First-principles data

Hg2PBr (space group R3m), (11-20) surface, thickness t = 6.4 Å | PET-OMat-S (machine-learned potential) | surface energy 0.0 J/m²
ordered Ga0.5Al0.5As (space group Pmc21), (010) surface, thickness t = 6.9 Å | PBE (remark: doubtful: it includes the strain energy of another functional's geometry) | surface energy 0.6 J/m²
InP (space group P63/mmc), (10-10) surface, 13.4 Å film | PET-OMat-S (machine-learned potential) | surface energy 0.5 J/m²; vs experiment: InP (F-43m): surface energy 0.86 J/m² ((110) face, fracture surface energy)
calcium cadmium fluoride (CaCdF4) (space group C2/m), (100) surface, thickness t = 6.2 Å | SevenNet-l3i5 (machine-learned potential) | surface energy 0.4 J/m²
ordered Hf0.5Zr0.5C (space group P4/mmm), (110) surface, thickness t = 7.0 Å | PBE | surface energy 1.7 J/m²
TiGeSi (space group C2/c), (001) surface, thickness t = 8.7 Å | PET-OMAD-S (machine-learned potential) | surface energy 1.8 J/m²
intermetallic TiNbRu4Al2 (space group R-3m), (11-20) surface, thickness t = 8.6 Å | r²SCAN (remark: doubtful: it includes the strain energy of another functional's geometry) | surface energy 2.7 J/m²
wurtzite-derived ZnSiN2, (010) surface, thickness t = 6.3 Å | PBE | surface energy 1.9 J/m²
SnGeO4 (space group P-421m), (100) surface, 4.6 Å film | PBEsol | surface energy 0.9 J/m²
FePtGa2 (space group P4/mmm), (110) surface, 10.5 Å film | SevenNet-0 (machine-learned potential) | surface energy 0.9 J/m²
NiAs-type VP, (10-10) surface, thickness t = 10.7 Å | PBEsol | surface energy 1.9 J/m²
SnPbSTe (space group Cm), (010) surface, 4.4 Å film | r²SCAN (remark: doubtful: it includes the strain energy of another functional's geometry) | surface energy 0.2 J/m²
WZrGe2Si2 (space group Amm2), (010) surface, thickness t = 9.5 Å | PBE | surface energy 1.5 J/m²
baddeleyite-type TiO2 (space group P21/c), (001) surface, thickness t = 9.9 Å | PBEsol (remark: doubtful: the reference from which the result counts may be unsound) | surface energy 0.9 J/m²; vs experiment: TiO2 (rutile, P42/mnm): mean surface energy 2.2 J/m² (surface enthalpy)
α-quartz SiO2, (0001) surface, thickness t = 7.4 Å | PBE | surface energy 2.2 J/m²; vs experiment: SiO2 (quartz, P3121): mean surface energy 0.78 J/m² (powder)
potassium platinum hydride (K2PtH4) (space group I4/mmm), (100) surface, thickness t = 14.2 Å | PET-OMat-S (machine-learned potential) | surface energy 0.2 J/m²
BAlN2 (space group Pmn21), (010) surface, thickness t = 5.0 Å | r²SCAN (remark: doubtful: it includes the strain energy of another functional's geometry) | surface energy 6.1 J/m²
BVS4 (space group I-4), (100) surface, thickness t = 5.0 Å | PET-OMat-S (machine-learned potential) | surface energy 0.0 J/m²
B20 NiSi (space group P213), (001) surface, thickness t = 8.9 Å | PBEsol | surface energy 1.1 J/m²
indium scandium oxide (InScO3) (space group C2/m), (001) surface, thickness t = 13.1 Å | PBEsol | surface energy 0.8 J/m²
ordered NiGe0.5Si0.5 (space group P21), (001) surface, thickness t = 9.4 Å | PBE | surface energy 0.7 J/m²
nickel germanide (NiGe) (space group R-3m), (11-20) surface, thickness t = 9.8 Å | LDA | surface energy 1.0 J/m²
α-SrSi2, (001) surface, thickness t = 4.9 Å | SCAN (remark: doubtful: it includes the strain energy of another functional's geometry) | surface energy 0.9 J/m²
molybdenum phosphide (MoP4) (space group C2/c), (001) surface, thickness t = 8.1 Å | PBEsol | surface energy 1.2 J/m²